DFT results

At the r2SCAN+rVV10 level, monoclinic Re1 S4 Sn1 (P2/m) shows an atomic volume of 20 Å³ per atom.

At the mBEEF level, rhombohedral ordered Si<sub>0.375</sub>Ge<sub>0.625</sub> (R3m) (remark: doubtful: it includes the strain energy of another functional's geometry) shows an enthalpy of formation of 0.0 eV per atom.